Co1 Mn1 Pt1 (No. 44) by r2SCAN → ρ 12.49 g/cm^3, decomposition energy (negative if stable) 247 meV per atom, E_coh 4.81 eV/atom, total DOS at the Fermi energy 0.81 per eV per atom
Ba1 H2 Mn2 (No. 12) by r2SCAN → ρ 4.63 g/cm^3, E_coh 2.54 eV/atom, total DOS at the Fermi energy 0.358 per eV per atom
Al1 Mg1 Sc2 (No. 225) by r2SCAN → ρ 2.83 g/cm^3, decomposition energy (negative if stable) -20 meV per atom, E_coh 3.64 eV/atom, total DOS at the Fermi energy 0.60 per eV per atom
F4 H2 Mn1 (No. 140) by r²SCAN+U+rVV10 → ρ 3.47 g/cm^3, decomposition energy (negative if stable) 31 meV per atom
CaMn4O5 (I-4) by r²SCAN+U → ρ 4.04 g/cm^3, decomposition energy (negative if stable) 49 meV per atom
As1 Be1 O6 V1 (No. 1) by r2SCAN → ρ 2.60 g/cm^3, decomposition energy (negative if stable) 61 meV per atom, E_coh 5.22 eV/atom
Lu2TeO6 (lutetium tellurate) (No. 150) by r2SCAN → ρ 8.09 g/cm^3, decomposition energy (negative if stable) -86 meV per atom, E_coh 5.86 eV/atom
Co1 H6 K1 Sr1 (No. 216) by PBE → ρ 2.60 g/cm^3, E_coh 2.52 eV/atom